Calculated properties

According to r2SCAN+rVV10, MgGa2Te2Se2 [P1] (at 600 K) has an a-axis phonon thermal conductivity κph of 2.0 W m-1 K-1, a b-axis lattice thermal conductivity of 2.2 W m-1 K-1 and a c-axis phonon thermal conductivity kph of 3.0 W m-1 K-1. At the r2SCAN+U level, GaScNiO4 [Imma] (for T = 300 K) shows a lattice component of thermal conductivity (κl) of 29 W m-1 K-1, a lattice thermal conductivity without isotope scattering of 29 W m-1 K-1, a polycrystalline lattice thermal conductivity (100 nm grain size) of 12 W m-1 K-1, a phonon thermal diffusivity Dph of 9.9 mm²/s, an isochoric heat capacity Cv of 2.90 MJ/(m³ K) and a mode-heat-capacity-weighted average anharmonic linewidth as a percentage of frequency of 1.1.